Compound	Space group	Functional	Remark	Enthalpy of mixing ΔH_mix from the I4/mmm end members Ni5AsTe2 and Ni5AsSe2 [meV/atom]
Ni5AsTeSe	Cmcm	SevenNet-l3i5 (machine-learned potential)	doubtful: it includes the strain energy of another functional's geometry	-3.422